Calculated properties

PBEsol+DMFT run on Zr3TiO8 (P-43m, #215), -2.4% equibiaxial strain in (001) finished: largest paramagnetic-state d-shell local moment at long times = 0.012 Bohr magnetons, largest equal-time local magnetic moment of any d shell = 1.183 Bohr magnetons